We ran HSE06 hybrid DFT on BaC4O4 in I4/mcm and found that its formation energy is -1.2 eV/atom. When cubic perovskite AgF3Zn is calculated with HSE06 hybrid DFT, the formation energy is -1.9 eV/atom. We ran r²SCAN+rVV10 on CsHgSbSe3 in Cmc2_1, No. 36 and found that its formation energy is -0.6 eV/atom. We ran r²SCAN+rVV10 on AsIn3Se3 in Pmm2, No. 25 and found that its formation energy is -0.6 eV/atom. We ran r²SCAN+rVV10 on HPd in P6_3/mmc, No. 194 and found that its formation energy is -0.1 eV/atom. We ran r2SCAN meta-GGA on CaCo2O6Pt in C2/m, No. 12 and found that its formation energy is -1.6 eV/atom. We ran r2SCAN meta-GGA on AsLiMoO6 in Pna2_1, No. 33 and found that its formation energy is -1.8 eV/atom. We ran DFT (PBEsol) on GeLi2S4Sn in Cm, No. 8 and found that its formation energy is -0.8 eV/atom. When CaGaN3Si in Cc, No. 9 is calculated with HSE06 hybrid DFT, the formation energy is -1.1 eV/atom. We ran r2SCAN meta-GGA on As2BIn in I-42d, No. 122 and found that its formation energy is -0.1 eV/atom. We ran r2SCAN meta-GGA on Au5Sr in F-43m, No. 216 and found that its formation energy is -0.5 eV/atom. When NbP4 in C2/c, No. 15 is calculated with r2SCAN meta-GGA, the formation energy is -0.4 eV/atom. We ran r²SCAN+rVV10 on Br3K in Pa-3, No. 205 and found that its formation energy is -1.0 eV/atom. When LaBe in P63/mmc is calculated with r2SCAN meta-GGA, the formation energy is 0.0 eV/atom. We ran r2SCAN meta-GGA on Cu3S2Te2V in Cmm2, No. 35 and found that its formation energy is -0.5 eV/atom. When Cl5Rb in I4/mmm, No. 139 is calculated with r²SCAN+rVV10, the formation energy is -0.8 eV/atom.